DFT results

Zr2TiGeO8 [Imm2] by HSE06 hybrid DFT => enthalpy of formation -3.0 eV/atom
Bi2PS [R-3m] by PET-MAD-S 1.6 (machine-learned potential) (remark: doubtful: it relaxed to a cell whose proportions differ from the given one's by over 8%) => enthalpy of formation 0.0 eV/atom
MgPt2In [Cmcm] by SevenNet-0 (machine-learned potential) => enthalpy of formation -0.7 eV/atom
Ga₃Al₂Bi₃Sb₂ [C2] by DFT (PBEsol) => enthalpy of formation 0.0 eV/atom
MgZn₂WN₄ [I4̄2m] by DFT (PBEsol) => enthalpy of formation -0.5 eV/atom
BAl₃P₃Sb [P3m1] by MACE-MPA-0 (machine-learned potential) => enthalpy of formation -0.1 eV/atom
Mg3HgZn2Te6 [P3m1] by PET-OMat-S+D3(BJ) (machine-learned potential) => enthalpy of formation -0.5 eV/atom
Sc4In2C [I4/mmm] by r2SCAN meta-GGA => enthalpy of formation -0.6 eV/atom
HfMo₂N [P4/nmm] by r2SCAN meta-GGA => enthalpy of formation -0.9 eV/atom
W3Mo3Al2 [Pmm2] by r2SCAN+D3(BJ)+SOC => enthalpy of formation -0.2 eV/atom
Y₂PtAu [P4/mmm] by DFT (PBEsol) => enthalpy of formation -1.0 eV/atom
sodium tellurate (Na₂TeO₄) [I4/mmm] by DFT (PBEsol) => enthalpy of formation -1.4 eV/atom; vs experiment: Na2TeO4 (phase not stated): formation enthalpy -1309 kJ/mol
NiAgIn [Imma] by SevenNet-0 (machine-learned potential) => enthalpy of formation 0.0 eV/atom
In3AlAs2Bi2 [P3m1] by DFT (PBEsol) => enthalpy of formation 0.0 eV/atom
VW₃ [Fm3̄m] by WC => enthalpy of formation -0.1 eV/atom
CdLaAuGa [F4̄3m] by HSE06 hybrid DFT => enthalpy of formation -0.6 eV/atom
TaNbAs₂ [Pc] by LAK (remark: doubtful: it includes the strain energy of another functional's geometry) => enthalpy of formation -0.6 eV/atom
Rb2SeF4Br2 [I4/mmm] by vdW-DF3-opt2 => enthalpy of formation -2.0 eV/atom
BaSiTe₃ [C2/m] by r2SCAN meta-GGA => enthalpy of formation -0.9 eV/atom
dimolybdenum carbide (Mo₂C) [P3̄1m] by r2SCAN meta-GGA => enthalpy of formation -0.2 eV/atom; vs experiment: Mo2C (phase not stated): formation enthalpy -10.9 kcal/mol (298 K)
Hf₂RuCu [P4/mmm] by r2SCAN meta-GGA => enthalpy of formation -0.5 eV/atom
BeHg₄S₅ [I4̄] by PET-OMAD-S+D3(BJ) (machine-learned potential) => enthalpy of formation -0.4 eV/atom
LiRuPdIn [F-43m] by RPA@r2SCAN => enthalpy of formation -0.1 eV/atom
PbCdBr2I2 [C2/m] by r2SCAN+rVV10 => enthalpy of formation -1.1 eV/atom